DFT results

## BaSi7N10 (space group Pc), (010) surface, ending in N over Ba, 2 Si and 2 N, from the bulk band edges
r2SCAN meta-GGA results
electron affinity: 0.44 eV

## BiCaO3 (space group R3, no. 146), (11-20) slab, 2 O termination above O and, on the other side, O termination above O and O
r2SCAN meta-GGA results
mean surface energy: 0.83 J/m²
empty surface states below conduction bottom: 0.19 eV
mean tensile surface stress averaged over directions: 0.8 N/m

## CsSe3Sn (space group P-1, no. 2), point defect V_{Se}, Wyckoff position 2i (0.19, 0.62, 0.61), at the chemical potential limit that most favours the defect
r2SCAN+rVV10 with HSE06 band edges results
remark: further charges may be stable; From another starting structure this defect rearranged the whole cell, so a lower form exists, its energies are upper limits, and its levels may be wrong
formation energy with Fermi level in mid gap: 0.85 eV

## Br8CaPb3 (space group R-3m, no. 166)
r2SCAN+rVV10 results
energy of formation: -1.34 eV per atom

## AsTi3 (space group P42/n, no. 86), (0 0 1) slab, Ti (out of TiAs) termination above As (out of TiAs) and Ti
r2SCAN meta-GGA results
outer atoms move out from slab middle (Ti): -0.31 Å

## sinoite (N2OSi2), point defect V_{N}
HSE06 hybrid DFT results
remark: v_N(0) can rearrange into a lower defect; v_N can rearrange into a lower defect
transition level above valence band (+1/0): 3.00 eV
transition level below conduction band (+1/0): 3.61 eV
transition level above valence band (0/-1): 3.61 eV
transition level below conduction band (0/-1): 3.00 eV

## W0.5V0.5B (space group Cmcm, no. 63), randomly substituted solid solution
r2SCAN meta-GGA results
volume: 9.7 Å³ per atom

## hexagonal La2O3 (space group P-3m1, no. 164), Si_{La}–V_{La} pair
PBE0 results
remark: the host may rearrange around Si_La–v_La(-4); Si_La–v_La(-4) may not be converged; Si_La–v_La can rearrange into a lower defect
transition level above valence band (-2/-4): 5.27 eV